With GGA-PBEsol, we obtain for scandium indium hydride (Sc2InH2) (I4/mmm, No. 139) a ρ(300 K) for 8 nm × 8 nm wire of 25.5 uOhm cm.
Calculations on molybdenum nickel phosphide (Mo5Ni3P4) (Pm, No. 6) with r²SCAN yield a calculated density of 8.45 g/cm³, an energy above the lowest-energy combination of other phases of 82 meV/atom, a cohesive energy of 5.11 eV per atom and a DOS(EF) of 0.62 per eV per atom.
Calculations on intermetallic LaHg4In4Pb8 (I4/m, No. 87) with r²SCAN yield a computed bandgap of 0.00 eV.
With at 0 K, PBEsol, we obtain for rubidium thallium lead fluoride (Rb2TlPb3F9) (P31m, No. 157) a largest clamped electro-optic coefficient of 6.71 pm/V, a max. n³r^S of 36.6 pm/V and a maximum clamped n³r/ε (ε along the applied field) of 1.28 pm/V.
Calculations on RbTlI3Br (I4mm, No. 107) with r2SCAN, of the electrons alone yield a refr. index of 2.155.
With GGA-PBEsol, we obtain for Nb2PN (P63/mmc) a ρ(300 K) for 8 nm × 8 nm wire of 66.9 uOhm cm.
With r2SCAN+rVV10, we obtain for LiInGeTe4 (I-4, No. 82) a mean atomic volume of 33.7 Å3/atom.
Calculations on manganese iron nitride (Mn2Fe2N) (P4/mmm, No. 123) with r²SCAN yield an E_f of -0.18 eV per atom.
With r²SCAN, we obtain for copper tin tantalum sulfide (CuSnTaS5) (P21/m, No. 11) an E_f of -0.72 eV per atom.
Calculations on scandium hafnium selenide (Sc2HfSe4) (P2/c, No. 13) with r2SCAN+rVV10 yield a calculated density of 6.28 g/cm³, an energy above the lowest-energy combination of other phases of 41 meV/atom, a cohesive energy of 5.47 eV per atom and a DOS(EF) of 0.43 per eV per atom.
Calculations on InAlTe3 (R3m) with G₀W₀@r2SCAN yield a smallest vertical quasi-particle gap at the G₀W₀ level with an r²SCAN reference of 1.51 eV and a ΔEg (direct minus fundamental, G0W0 from r²SCAN) of 0.31 eV.
With r2SCAN+rVV10, we obtain for LuHCl (R-3m, No. 166) a lowest principal plasma energy of 0.42 eV, an α_sol (flat surface) of 72 %, a Q_LSP (−ε′/ε″) at 633 nm of 0.00, a reflectivity R(λ = 633 nm) of 25 %, a light transmittance τv of a layer of thickness 10 nm under daylight illumination of 54 % and a difference in %R between polarizations (λ = 633 nm) of 7 points.
Calculations on CdSn2Br6 (C2/m) with r²SCAN yield an electronic contribution to the dielectric constant of 5.25.
With r²SCAN, we obtain for uranium cobalt carbide (UCoC2) (P4/nmm, No. 129) a computed bandgap of 0.00 eV.
With r²SCAN, we obtain for perovskite YGaO3 a high-frequency dielectric constant ε∞ (r2SCAN) of 4.20.
With rev-vdW-DF2, we obtain for rubidium lithium tin oxide (RbLiSnO2) (C2/m, No. 12) an E_f of -1.65 eV per atom.
Calculations on calcium technetium silicide (CaTc2Si2) (I4/mmm, No. 139) with linear response in r2SCAN yield an electron-phonon mass enhancement parameter λ at the r2SCAN level of 0.96.
With r²SCAN, we obtain for intermetallic TaTc2Be (Fm-3m, No. 225) a magnetization M of 0.00 Bohr magnetons per atom.
Calculations on Cd2BiI (R-3m) with r²SCAN yield a magnetization M of 0.00 Bohr magnetons per atom.
With r2SCAN+rVV10, we obtain for antiperovskite Na3OCl a calculated density of 2.28 g/cm³, an energy above the lowest-energy combination of other phases of 10 meV/atom and a cohesive energy of 3.19 eV per atom.
Calculations on PbSnS2 (R-3m) with r2SCAN+rVV10 yield a magnetization M of 0.00 Bohr magnetons per atom.
Calculations on MgZrRh2 (Fm-3m) with r²SCAN yield a calculated density of 8.27 g/cm³, an energy above the lowest-energy combination of other phases of -61 meV/atom, a cohesive energy of 5.42 eV per atom and a DOS(EF) of 0.23 per eV per atom.
With r²SCAN, we obtain for NaZn4N3 (R-3m) a magnetization M of 0.00 Bohr magnetons per atom.
Calculations on TlNbO3 (P4mm) with vdW-DF-cx yield a calculated density of 8.34 g/cm³ and an energy above the lowest-energy combination of other phases of 39 meV/atom.
Calculations on HgGaF4 (P-1) with r²SCAN yield an E_f of -2.37 eV per atom.
With r2SCAN+rVV10, we obtain for sodium niobium sulfide (NaNbS2) (R3m, No. 160) a calculated density of 4.24 g/cm³, an energy above the lowest-energy combination of other phases of -77 meV/atom and a cohesive energy of 4.96 eV per atom.
Calculations on lanthanum mercury hydride (La2HgH2) (I4/mmm, No. 139) with r2SCAN with the coupling to phonons yield a Sommerfeld constant γ from r2SCAN of 8.69 mJ/(mol K²).
Calculations on Tc3O8F5 (P-1, No. 2) with r2SCAN+rVV10 with independent particles and HSE06's gap, at long wavelengths yield a long-wavelength birefringence in the independent-particle approximation of 0.266 and a zero-frequency IPA refractive index n(0) of 2.23.
With DD-RSH-CAM, we obtain for melilite-type Na2LiBe2F7 a computed smallest vertical gap relative to the band gap Eg, both from DD-RSH-CAM of 0.28 eV.
Calculations on yttrium copper sulfide (YCuS2) (P21/c, No. 14) with r2SCAN+rVV10 (remark: without LO-TO splitting) yield a highest phonon wavenumber at q = 0 (without LO–TO splitting) of 327 1/cm.
Calculations on calcium lead fluoride (CaPbF4) (I41/amd, No. 141) with r2SCAN+rVV10 yield a highest Γ-point phonon frequency without LO–TO splitting of 366 1/cm, a wavenumber of the most intense Raman band in the 120–400 cm⁻¹ region of 293 1/cm, a Raman efficiency of the most intense line between 120 and 400 cm⁻¹ of 8.8 10⁻⁹ per cm and steradian, a Raman efficiency summed over all non-longitudinal modes between 120 and 400 cm⁻¹ of 37.9 10⁻⁹ per cm and steradian and an area of the dominant Raman band in the 120–400 cm⁻¹ window normalised to the whole-spectrum area of 22 %.
Calculations on titanium molybdenum boride (TiMoB4) (Cmcm, No. 63) with r²SCAN yield a lowest optical phonon frequency of 143 1/cm, a highest Γ-point phonon frequency without LO–TO splitting of 880 1/cm and a root-mean-square vibrational frequency of 556 1/cm.